DFT results

## cristobalite-type PNO [I212121], -3% biaxial strain in the (010) plane
r²SCAN results
mean atomic volume: 11.7 Å^3/atom

## ScTa3Ag4 [I4mm]
HSE12 results
computed Eg: 0.00 eV

## SnPb6S3Te4 [Cm]
GGA-PBEsol results
remark: doubtful: a label or description may not fit the structure that was computed
average distance from the Pb site to the atoms in its nearest-neighbour shell: 2.978 angstrom

## RbLiGa2S4 [I-4], +1% biaxial strain in the (100) plane
PET-OMAD-S (machine-learned potential) results
lowest optical-branch frequency at the BZ center (negative for an imaginary mode): 57.96 cm⁻¹

## rhombohedral CoIr3Sb4Te4 [R3], +1.2% biaxial strain in the (0001) plane
HSE results
mean atomic volume: 21.9 Å^3/atom

## orthorhombic Ge2Si5C [Amm2]
GGA-PBEsol results
formation energy from the elements: 0.27 eV per atom

## cubic NbFeP [F-43m]
r²SCAN results
me*: 0.29 m_0

## rhombohedral BaAg2Sn [R-3m]
rev-vdW-DF2 results
mean atomic volume: 29.1 Å^3/atom

## rhombohedral NaLi2Sb [R3m]
SG4 results
lowest optical-branch frequency at the BZ center (negative for an imaginary mode): 108.1 cm⁻¹

## hexagonal YAg2Al [P63/mmc]
LAK results
remark: doubtful: it includes the strain energy of another functional's geometry
formation energy from the elements: -0.18 eV per atom

## rhombohedral ordered Ga0.5Al0.5O [R-3m]
r²SCAN results
remark: without LO-TO splitting
top zone-centre optical mode: 726 cm⁻¹

## orthorhombic ordered In0.75Al0.25As [Amm2]
GGA-PBEsol results
mean atomic volume: 26.7 Å^3/atom

## monoclinic Na2PbGeSe4 [Cm]
BLYP results
me*: 0.38 m_0

## Si6CSn4Ge [P1]
PET-OMAD-S (machine-learned potential) results
formation energy from the elements: 0.22 eV per atom

## CoPtSe4 [P2/m], +3% uniaxial strain along [010]
SG4 results
density of states within about 0.2 eV of the Fermi energy: 0.348 states/eV per atom

## orthorhombic PbSnS2 [Pmmn]
DFT-LDA results
computed Eg: 0.00 eV
observed: PbSnS2 (Pnma): optical gap 1.05 eV